Computed values

Within MACE-MPA-0 (machine-learned potential), hcp Co (-1% biaxial strain parallel to (0001)) is found to have an energy relative to the unstrained cell of 3.006 meV/atom and a mean in-plane stress, positive in tension of -4.579 GPa.
PtPd$_2$Ni$_3$Si$_3$ (Amm2, orthorhombic) (+1.6% biaxial strain parallel to (010)) was studied in PET-OMAD-S (machine-learned potential), where its energy relative to the unstrained cell equals 4.514 meV/atom and its mean in-plane stress, positive in tension equals 3.510 GPa.
ordered In$_{0.4}$Ga$_{0.4}$Al$_{0.2}$As (Cm, monoclinic) ([001] axis strained uniaxially by +1%) was studied in r²SCAN, where its energy relative to the unstrained cell equals 0.542 meV/atom and its uniaxial stress, positive in tension equals 0.717 GPa.
cubic AlF$_3$ ([001] axis strained uniaxially by +1.5%) was studied in SCAN, where its energy relative to the unstrained cell equals 1.360 meV/atom and its uniaxial stress, positive in tension equals 4.671 GPa.
Within PET-OMat-S (machine-learned potential), Fe$_3$In$_2$ (R$\bar{3}$m, rhombohedral) (+1% biaxial strain parallel to (0001)) is found to have an energy relative to the unstrained cell of 2.073 meV/atom and a mean in-plane stress, positive in tension of 2.006 GPa.
C (Fmmm, orthorhombic) ([100] axis strained uniaxially by +2%) was studied in optB88-vdW, where its energy relative to the unstrained cell equals 10.88 meV/atom and its uniaxial stress, positive in tension equals 19.49 GPa.
Within GFN1-xTB (tight binding), ordered Ga$_{0.5}$Al$_{0.5}$Sb$_{0.25}$As$_{0.75}$ (Cm, monoclinic) (+1.5% biaxial strain parallel to (010)) is found to have an energy relative to the unstrained cell of 3.746 meV/atom and a mean in-plane stress, positive in tension of 1.665 GPa.
Within GGA-PBEsol, ordered In$_{0.5}$Ga$_{0.25}$Sc$_{0.25}$N (I$\bar{4}$, tetragonal) ((100) in-plane biaxial strain of +2.4%, no out-of-plane cell relaxation) is found to have an energy relative to the unstrained cell of 14.85 meV/atom and a mean in-plane stress, positive in tension of 6.931 GPa.
Within MACE-MPA-0 (machine-learned potential), Ni2GeSi (Pmc21) (+2% uniaxial strain along [001]) is found to have an energy relative to the unstrained cell of 1.891 meV/atom and a uniaxial stress, positive in tension of 2.298 GPa.
Within r²SCAN, ordered Zn$_{0.5}$Cd$_{0.5}$Ge$_{0.5}$Si$_{0.5}$O$_3$ (R3, rhombohedral) (+3% uniaxial deformation along [0001], cell otherwise fixed) is found to have an energy relative to the unstrained cell of 4.386 meV/atom and a uniaxial stress, positive in tension of 3.877 GPa.
BaPb$_3$ (R$\bar{3}$m, rhombohedral) ([0001] axis strained uniaxially by -2%) was studied in PET-MAD-S 1.6 (machine-learned potential), where its energy relative to the unstrained cell equals 1.940 meV/atom and its uniaxial stress, positive in tension equals -0.928 GPa.
MnFeCoNi$_5$ (Pmm2, orthorhombic) (+1.2% biaxial strain parallel to (001)) was studied in PET-OMat-S (machine-learned potential), where its energy relative to the unstrained cell equals 1.894 meV/atom and its mean in-plane stress, positive in tension equals 2.227 GPa.
Within PET-MAD-S 1.6+D3(BJ) (machine-learned potential), α-Si3N4 (P31c) (+2.4% biaxial strain in the (0001) plane) is found to have an energy relative to the unstrained cell of 17.46 meV/atom and a mean in-plane stress, positive in tension of 11.03 GPa.
Within GGA-PBEsol, MoCr$_2$Si$_6$ (C222, orthorhombic) ((010) in-plane biaxial strain of +1%, no out-of-plane cell relaxation) is found to have an energy relative to the unstrained cell of 3.794 meV/atom and a mean in-plane stress, positive in tension of 5.150 GPa.
Within PET-OMAD-S (machine-learned potential), trigonal Cd6 S1 Se1 Te4 (P3, #143) (under uniaxial strain of +2.4% in the [1-100] direction) is found to have an energy relative to the unstrained cell of 2.142 meV/atom and a uniaxial stress, positive in tension of 0.895 GPa.
Within PET-OMat-S (machine-learned potential), YCr$_5$Fe$_7$ (Imm2, orthorhombic) ((001) in-plane biaxial strain of +2%, no out-of-plane cell relaxation) is found to have an energy relative to the unstrained cell of 9.844 meV/atom and a mean in-plane stress, positive in tension of 6.180 GPa.